First-principles data

With DFT-HSE06, we obtain for Zn$_2$NI [Pnma, No. 62] a theoretical E$_g$ of 3.0 eV.

With PBE0, we obtain for HfB$_2$O$_5$ [P2$_1$/c, No. 14] an average volume per atom of 8 Å³/atom.